Calculated properties

| Compound | Case | Functional | Remark | E$_{vac}$ − E$_F$ [eV] |
|---|---|---|---|---|
| lutetium tritelluride (LuTe$_3$) | atomically thin sheet | GGA-PBEsol | doubtful | 5.2 |